Crystal	Case	Functional	Remark	Result
glassy La₀.₅₂Hf₀.₄₈O₁.₇₄	-	r2SCAN+rVV10	a learned potential made the glass; this method failed its lab check; its conductivities tend to be low	Allen-Feldman thermal conductivity at 100 K 0.404 W/m·K; Allen-Feldman thermal conductivity at 150 K 0.536 W/m·K; Allen-Feldman thermal conductivity at 200 K 0.628 W/m·K; Allen-Feldman thermal conductivity at 250 K 0.691 W/m·K; Allen-Feldman thermal conductivity at 400 K 0.785 W/m·K; Allen-Feldman thermal conductivity at 500 K 0.813 W/m·K
glassy O₀.₆La₀.₄	Au_{La}, site-averaged	HSE06	this method missed its lab check; a learned potential made the glass	vertical (Franck–Condon) -1 → -2 transition level above the VBM 2.94 eV; vertical charge transition level below the CBM, charge -1 to -2 1.79 eV
amorphous Sr39Ta31Zr30 oxide	-	r2SCAN+rVV10	a learned potential made the glass; this method failed its lab check; its conductivities tend to be low	Allen-Feldman thermal conductivity at 300 K 0.660 W/m·K; thermal diffusivity at 300 K 0.305 mm²/s
melt-quenched amorphous Co₇₃Cu₁₀Ta₁₇	-	r2SCAN	a learned potential made the glass; some cells are partly ordered	mass density 11.0 g/cc